First-principles data

dissociation step *IrCl(CO)3 → *IrCl(CO)2 + *CO on Si/Ir(111) with 7.8 Si atoms per nm² already on the surface, 1.03 nm² cell
functional: harmonic transition-state theory on rev-vdW-DF2
remark: this method missed its lab check on clean surfaces' barriers; the barrier may be far too high, as the path may not begin at the reactant's lowest pose; only an estimate, as no saddle converged; may be too fast, as any rise to the separated fragments isn't counted
log10 of the reaction probability per incident gas molecule at 300 °C: 0.0

the reaction HCOOH* → HCOO* + H* on Rh(111) precovered with 1.9 acac per nm², 1.57 nm² cell, acac: acetylacetonate
functional: harmonic transition-state theory on r2SCAN+rVV10//rev-vdW-DF2
remark: the same calculation in rev-vdW-DF2 missed its lab check on clean surfaces' barriers; any barrier to entering the layer is left out; the slab's lower magnetic state isn't used
log10(reaction probability per collision from the gas) at 300 °C, site blocking by the layer ignored: 0.0

SiH2I2* → SiH2I* + I* on Ni/Si-terminated NiSi(111) with 5.2 I/nm² preadsorbed, 1.16 nm² cell
functional: harmonic transition-state theory on optB88-vdW//rev-vdW-DF2
remark: the same calculation in rev-vdW-DF2 missed its lab check on clean surfaces' barriers; the surface itself rearranges
log10(reaction probability per collision from the gas) at 300 °C, site blocking by the layer ignored: -14.9

reaction Ru(cymene)(tmm)* → Ru(CH2C(CH)CH2)(cymene)* + H* on Ru(0001) precovered with 3.8 NH per nm², 1.59 nm² cell, cymene: p-cymene, tmm: trimethylenemethane
functional: harmonic transition-state theory on RPBE//rev-vdW-DF2
remark: any barrier to entering the layer is left out; may be too fast, as any rise to the separated fragments isn't counted
log10(reaction probability per collision from the gas) at 300 °C, site blocking by the layer ignored: -22.9

surface reaction CH3CH2OH_ads → CH3CHOH_ads + H_ads on Mo(110) with 2.7 × 10¹⁴ cm⁻² of preadsorbed CH2CHCH2, 1.12 nm² cell
functional: harmonic transition-state theory on r2SCAN+rVV10//rev-vdW-DF2
remark: the same calculation in rev-vdW-DF2 missed its lab check on clean surfaces' barriers; any barrier to entering the layer is left out
log10(reaction probability per collision from the gas) at 300 °C, site blocking by the layer ignored: -2.3

the reaction Co(CO)3(NO)* → Co(CO)2(NO)* + CO* on Co/Si-terminated CoSi(100) precovered with 12.8 H per nm², 1.17 nm² cell
functional: harmonic transition-state theory on rev-vdW-DF2
remark: this method missed its lab check on clean surfaces' barriers; the layer rearranges into a higher form than its reference, and a lower one may exist; the barrier may be far too high, as the top wasn't joined to the reactant; no saddle, as the path falls straight to the products; may be too fast, as any rise to the separated fragments isn't counted
log10(reaction probability per collision from the gas) at 300 °C, site blocking by the layer ignored: -3.5

loss of one H atom from adsorbed AlH2(CH3) to the Al/Ru-terminated RuAl(110) surface, leaving AlH(CH3)* and H*
functional: harmonic transition-state theory on RPBE//rev-vdW-DF2
log10 of the reaction probability per incident gas molecule at 300 °C: 0.0

the reaction Mo((CH3)3CN)2(N(CH3)2)2* → Mo((CH3)3CN)2(CH3NCH2)(N(CH3)2)* + H* on Si-terminated tetragonal MoSi2(112) precovered with 4.8 Cl per nm², 1.65 nm² cell
functional: harmonic transition-state theory on rev-vdW-DF2
remark: this method missed its lab check on clean surfaces' barriers; the surface itself rearranges; the layer rearranges into a higher form than its reference, and a lower one may exist; any barrier to entering the layer is left out; may be too fast, as any rise to the separated fragments isn't counted
log10(reaction probability per collision from the gas) at 300 °C, site blocking by the layer ignored: -13.1

surface reaction NiCl2_ad → NiCl_ad + Cl_ad on Si-terminated NiSi2(111) in the presence of 6.1 coadsorbed I per nm², 1.15 nm² cell
functional: harmonic transition-state theory on r2SCAN+rVV10//rev-vdW-DF2
remark: the same calculation in rev-vdW-DF2 missed its lab check on clean surfaces' barriers; any barrier to entering the layer is left out; further bonds break past the saddle
log10(reaction probability per collision from the gas) at 300 °C, site blocking by the layer ignored: 0.0